| compound | space group | system | theory | remark | result |
|---|---|---|---|---|---|
| monoclinic HfO2 | P21/c | C on O's site next to Ta on Hf's site, charge +2, spin 1/2, on the O site with 3 Hf at a mean 2.08 Å, about C1 symmetry, nucleus: O with 3 Hf at 2.05 to 2.10 Å, 2.8 Å from the atom with the most spin | HSE06 | - | isotropic hyperfine parameter a for ¹⁷O -8.28 MHz; electron–nuclear dipolar coupling constant T for ¹⁷O (A∥ = A_iso + 2T) -3.21 MHz; ¹⁷O C_Q -0.81 MHz; EFG asymmetry parameter η 0.65; atomic spin population (Voronoi partitioning) 0.020 electrons; s contribution to the site's PAW-sphere spin magnetisation 0.001 electrons |
| elementary step Si2Cl6* → SiCl2SiCl3* + Cl* on the Si termination of NiSi2(111) at 15.6 nm⁻² Ni precoverage | - | 1.15 nm² cell | rev-vdW-DF2 | this method missed its lab check on clean surfaces' barriers; the saddle is mainly another motion than the bond's breaking; it binds differently on the clean surface | ΔE_TS relative to the clean surface (gas-phase reference for both) -1.03 eV |
| pristine iridium (111) substrate | - | C atom (in C4H12N2Ti; bonded to 3 H and N; one of 4 alike) of the adsorbed product of the step Ti(NMe2)3* → Ti(NMe2)2* + NMe2* (earlier: Ti(NMe2)4 dissociates at its bond to NMe2), coverage 0.98 per nm² | RPBE ΔSCF on r2SCAN+rVV10 geometries | its lab check passed, but had no case like this; the product may have lower forms | C 1s binding energy (referenced to the Fermi level, calibrated to one measured line) 285.29 eV |
| amorphous TiO2 network | - | reaction Ti-O + H2S → Ti-SH + H-O of one molecule with one Ti-O bond, at the bond with the lowest transition state found | rev-vdW-DF2 on r2SCAN+rVV10 geometries | barely checked against measurements; a learned potential made the glass; probably about 0.2 eV too low, to judge by coupled cluster on molecules; the search is unsure in glasses with a metal; the molecule may have easier ways to react; the attacked bond doesn't fully break; includes the molecule's move from another atom, where it may react more easily | E_a (from the molecule's lowest state next to the bond) 0.40 eV |
| pristine Rh(111) slab | - | band of the in-plane vibration of H bonded to three Rh (the lower in wavenumber of 2 such; one mode per cell) at the reacting site before the step Br* + H* → HBr (earlier: HBr dissociates at a bond to H), 1.0 nm² cell | PBEsol | not checked against measurements | I_IR per cell (E ⊥ surface) 0.0 km/mol |
| atomic F on the Si-terminated TaSi2(10-12) surface | - | the most weakly bound atom of an adsorbed layer of 9.8 F atoms/nm² (10 per cell), with the others left on the surface, most stable site | rev-vdW-DF2 | the layer reconstructs the surface, and other reconstructions may be lower; metastable, as a structure with a displaced host atom lies lower | ν_min(F) (lowest of 3 modes, fixed host) 182 cm-1; middle of the three vibrational frequencies of F (host atoms fixed) 300 cm-1; highest of the three vibrational frequencies of F (host atoms fixed) 420 cm-1 |
| low-cristobalite SiO2(101) (single-silanol coverage: 4.9 nm⁻²) | - | band of the O-H stretch of hydrogen-bonded OH bonded to Si (one mode per cell) at the reacting site before the step O-Hf(OMe)3* + H2S → O-Hf(OMe)2(SH)* + MeOH (earlier: Hf(OMe)4 monomer binds at O-H and loses OMe as MeOH), 1.6 nm² cell | r2SCAN+rVV10 | such values missed their lab check in r2SCAN+rVV10 | harmonic vibrational wavenumber ν̃ 3384 cm-1; ν̃_harm with H replaced by ²H 2473 cm-1 |
| gas-phase DEA channel WCl5(thf) + e⁻ → WCl5⁻ + THF | - | thf: tetrahydrofuran | ωB97M-V//ωB97X-D3(BJ) | not checked against measurements | minimum energy thermochemically required for the reaction at 0 K -2.48 eV |